First-principles data

gaseous C2H5, name: ethyl radical
functional: PBE0-D3(BJ)//ωB97X-D3(BJ)
AIE: 8.16 eV

a regular Si-O bond near the interface of amorphous La2O3 on amorphous SiO2, 2.7 Å into the amorphous SiO2 from interface 1, total charge 0, reaction: Si-O + H2 → Si-H + H-O
functional: HISS
remark: one path at one site in one model; may include a change elsewhere in the stack; not checked against measurements
E_a (forward): 1.98 eV
E_a,rev: 1.99 eV
ΔE_rxn: -0.01 eV

amorphous In-Ga-Zn oxide (In:Ga:Zn = 1:2:1), O atom (bonded to 1 In and 2 Ga; 2.76 Å from the defect) at an O vacancy holding one H (charge +1; as H on metal; the missing O was bonded to 1 In, 2 Ga and 1 Zn; nearest metals Zn at 1.9 Å, In at 2.0 Å, Ga at 2.4 Å, Ga at 2.9 Å and Ga at 3.2 Å)
functional: HSE06 on r2SCAN geometries
remark: such values missed their lab check; a learned potential made the glass; includes a lasting rearrangement of the glass
C_Q (e²qQ/h) of ¹⁷O: 5.62 MHz

gaseous thd⁻, singlet, anion of: the neutral radical of the 2,2,6,6-tetramethyl-3,5-heptanedionato ligand
functional: ωB97X-D3(BJ)
ZPE: 7.637 eV